First-principles data

| Formula | Space group | Case | Method | Remark | Isotropic hyperfine constant a_iso of vanadium-51 [MHz] | Vanadium-51 axial hyperfine parameter b (with A∥ = a + 2b) [MHz] |
|---|---|---|---|---|---|---|
| Si2N2O | Cmc21 | vanadium (V, which isn't a vacancy) on Si's site, charge -2, spin 3/2, about C1 symmetry, nucleus: V with 1 O at 1.92 Å and 3 N at 2.04 to 2.05 Å, part of the defect and with the most spin | r²SCAN on HSE06 geometries | transition-metal guests' couplings missed their lab check; the orbital term is left out, and may be large | -55.7 | 5.45 |